Crystal, Space group, Case, Theory, Result, experimental value
CsHSi8, "P2/m, monoclinic", wavelength: 193, HSE06 with independent particles, optical absorption coefficient at 193 nm (HSE06 bands) 168.56 per μm; independent-particle optical dielectric constant from the HSE06 band structure 9.37, -
MoO3, P63, wavelength: 193, HSE06 with independent particles, optical absorption coefficient at 193 nm (HSE06 bands) 116.30 per μm; independent-particle optical dielectric constant from the HSE06 band structure 5.63; constringence from HSE06 hybrid-functional bands 15.6, MoO3 (Pnma): electronic permittivity 5.7